Computed values

Compound  Symmetry  Theory  Average volume per atom [Å³ per atom]
Hf$_2$Co$_2$In  Immm  r²SCAN  16.9